First-principles data

compound & symmetry & system & theory & EA [eV] \\
\hline
Cu2HgSiTe3S & #8 & (11-1) facet, top layer a half layer of Hg, then S, from the bulk band edges & HSE & 4.25 \\
Sc2MoO6 & P42/mnm & (101) surface, ending in ScO over O, from the bulk band edges & HSE & 4.71 \\
C6H4Cl2CuN2S & #11 & (010) facet, top layer Cl, then Cu, from the bulk band edges & HSE & 4.82 \\
tetrapotassium cadmium hexachloride & #167 & (01-12) facet, top layer a half layer of K, then Cl, from the bulk band edges & r2SCAN+rVV10 & 0.64 \\
Ca2Bi2O2S3 & #12 & (10-1) facet, top layer Ca, then O, from the bulk band edges & HSE & 2.33 \\
GaSi3C3N & #6 & (10-1) facet, top layer Ga, then C, from the bulk band edges & r²SCAN & 2.95 \\
BaVO3Cl & #62 & (001) facet, top layer O, then BaO2, from the bulk band edges & HSE & 4.15 \\
cubic barium dichloride & #225 & (110) facet, top layer a half layer of BaCl2, then BaCl2, from the bulk band edges & r2SCAN+rVV10 & 0.99 \\